At the PBEsol level, nonpolar orthorhombic Pbcn HfO<sub>2</sub> co-doped with 12.5% V on the cation sublattice and 6.25% N on the anion sublattice (fully relaxed, single Hf<sub>28</sub>V<sub>4</sub>O<sub>60</sub>N<sub>4</sub> SQS) (remark: not checked against measurements) shows a relative energy (polar Pca2_1 phase = 0) of 23.4 meV per formula unit.
According to PBEsol (partly with r2SCAN force constants) + T-matrix and Boltzmann transport, a vacancy on As's site in zinc-blende GaAs [F-43m] (charge +3, no free-carrier scattering, 1e20 defects/cm³) (remark: the same calculation in r2SCAN missed its lab check on dopants that give free carriers; the defect's scattering is probably a little low; a lower structure may have been missed; this charge state may not be the stable one) has a lattice contribution to thermal conductivity at 300 K including boundary scattering with L<sub>b</sub> = 20 nm of 3.93 W/(m·K), a lattice contribution to thermal conductivity at 300 K including boundary scattering with L<sub>b</sub> = 100 nm of 6.37 W/(m·K) and a lattice contribution to thermal conductivity at 300 K including boundary scattering with L<sub>b</sub> = 1000 nm of 9.42 W/(m·K).
At the optB88-vdW//rev-vdW-DF2 level, the reaction CH3C(CH3)NH* → CH3C(CH3)N* + H* on W(110) (remark: not checked against measurements) shows an energy of reaction with all species adsorbed separately of -1.00 eV.
At the HSE06-D3(BJ)//r2SCAN+rVV10 level, the etch step (*O)3SiCl + HCl(g) + H2O(g) → (*O)2SiCl2 + *OH + H2O(g) (HCl breaking the Si-O back bond, with H2O as the proton's relay) on amorphous SiO<sub>2</sub> with a surface OH density of 4.1 nm⁻² (Si site with initial Si-O bond lengths of 1.60, 1.62 and 1.64 Å and Si-Cl of 2.04 Å, cleavage of the 1.64 Å bond, 1.45 nm² surface cell) (remark: one patch of a glass that a learned potential made; one site of one small amorphous model; the reference surface relaxed to a lower form; the surface is metastable, as it has a lower form) shows a computed pre-reaction bandgap of the thin slab with surface states of 7.34 eV, a HOMO level of the slab before the etch step (E<sub>vac</sub> = 0) of -9.20 eV, an E<sub>LUMO</sub> − E<sub>vac</sub> of the slab before reaction of -1.86 eV, a computed energy gap E<sub>g</sub> of the thin slab with its surface states at the transition state of 6.24 eV, a computed E<sub>g</sub> (thin slab with surface states, after the step, any gaseous product desorbed) of 7.27 eV and an E<sub>HOMO</sub> − E<sub>vac</sub> of the slab (after the step, any gaseous product desorbed) of -9.18 eV.
According to r2SCAN+rVV10, Si:HfO<sub>2</sub>, tetragonal P42/nmc, 12.5% cation-site substitution, dopants ordered into adjacent cation planes in turn perpendicular to the polar-phase b axis (Hf<sub>28</sub>Si<sub>4</sub>O<sub>64</sub> cell at its equilibrium lattice parameters) has an effective number of nearest neighbors of Si of 4.0, a mean bond length around Si of 1.666 Å, an effective number of nearest neighbors of Hf of 6.8, a mean bond length around Hf of 2.142 Å, an effective number of nearest neighbors of O of 2.8 and a mean bond length around O of 2.015 Å.
At the transition-state theory on r2SCAN+rVV10 level, Mo(CO)6 adsorbed on a full inhibitor layer of trimethoxy(phenyl)silane (bound by SiPh(OMe)3 → SiC9H13O3* + ½ H2; 1.3 per nm²), less one molecule per cell, on bare Mo(110) (1.54 nm² cell, gas at 10 Pa) (remark: not checked against measurements; the adsorbed molecule has taken so much charge that it has all but reacted; with estimated vibrations) shows a lg θ<sub>eq</sub> for molecular adsorption at 250 °C, with no reactions considered of 0.0.
At the ωB97M-V//ωB97X-D3(BJ) level, the gas-phase dissociative electron attachment e⁻ + TiCl4(SMe2) → TiCl3(SMe2) + Cl⁻ (remark: not checked against measurements) shows a minimum energy thermochemically required for the reaction at 0 K of -0.58 eV.
According to ωB97M(2)//PBE0-D3(BJ), the gas-phase reaction Nb(NtBu)(OH)3 → Nb(NtBu)(OH)2 + OH (remark: not checked against measurements) has a bond dissociation energy at 298 K (as an enthalpy) of 493.0 kJ/mol.
According to LDA, wurtzite ZnO with 16.7% Li and 16.7% Y on the cation sublattice (fully relaxed, single Zn<sub>32</sub>Li<sub>8</sub>Y<sub>8</sub>O<sub>48</sub> SQS, single domain) (remark: not checked against measurements) has a stiffness matrix element C11 of 153 GPa, a stiffness matrix element C12 of 105 GPa, a stiffness matrix element C13 of 93 GPa, a stiffness matrix element C33 of 166 GPa and a stiffness matrix element C44 of 37 GPa.
At the scalar-relativistic MP2 level, a pair of neutral N and Ar atoms in vacuum (lowest electronic state found, head-on collision, vs. center-of-mass energy) (remark: not checked against measurements) shows a turning-point distance for a collision energy of 1000 eV of 0.3289 Å and a turning-point distance for a collision energy of 3000 eV of 0.1979 Å.
According to HSE06 on r2SCAN geometries, an O atom (bonded to 2 In and 2 Zn; 3.74 Å from the defect) at an O vacancy holding two H (charge 0; as two H on metals; the missing O was bonded to 4 In; nearest metals In at 2.2 Å, In at 2.2 Å, In at 2.2 Å, In at 2.3 Å and In at 3.7 Å) in amorphous In-Ga-Zn oxide (In:Ga:Zn = 4:1:1) (remark: such values missed their lab check; a learned potential made the glass; includes a lasting rearrangement of the glass) has a C_Q (e²qQ/h) of ¹⁷O of 2.61 MHz.
At the transition-state theory on HSE06-D3(BJ)//r2SCAN+rVV10 level, the reaction Hacac → acac* + H* (by O-H scission; Hacac = acetylacetone (enol)) on amorphous HfO2 with 6.7 OH per nm² (1.19 nm² cell, gas at 10 Pa) (remark: r2SCAN+rVV10 missed its lab check on sticking probabilities; one patch of a glass that a learned potential made; the product can fall back, so it assumes a further step that takes 1 s; with estimated vibrations) shows a log10 of the net rate per site in s⁻¹ at 150 °C, ignoring competing reactions of -1.0, a log10 of the net rate per site in s⁻¹ at 250 °C, ignoring competing reactions of -1.7, a log10 of the net rate per site in s⁻¹ at 350 °C, ignoring competing reactions of -3.7 and a log10 of the net rate per site in s⁻¹ at 450 °C, ignoring competing reactions of -5.1.